Computed values

molybdenite (molybdenum disulfide) in P63/mmc, (V_Mo–P_S) defect complex, 2H polytype, at the measured lattice, charge -3, atom: Mo with 5 S at 2.36 to 2.42 Å and 1 P at 2.47 Å, 2.5 Å from the defect; r2SCAN ΔSCF (remark: such values missed their lab check, which had only other elements; an unsure alignment); Mo 3d core-level shift (CLS) referenced to the ideal bulk crystal -1.90 eV; initial-state contribution to the Mo 3d core-level shift relative to the perfect crystal -1.78 eV
monoclinic HfO2(010) between Mo(110) electrodes with 5.6 more O per nm², Mo atom (bonded to 1 H at 1.85 Å and 10 Mo at 2.60 to 3.18 Å; bonded to the added H; in the electrode's outer plane) at H on O's site (1.8 Å into the monoclinic HfO2(010) from the electrode's outer plane) in a stack; PBEsol ΔSCF on r2SCAN geometries (remark: atoms' shifts narrowly missed their lab check; one small model of the interface); XPS binding-energy shift of Mo 3d from the same atom's defect-free value -0.24 eV; initial-state contribution to the Mo 3d core-level shift relative to the same atom without the defect -0.26 eV; ΔEB^final(Mo 3d), screening term only, vs. the same atom without the defect 0.02 eV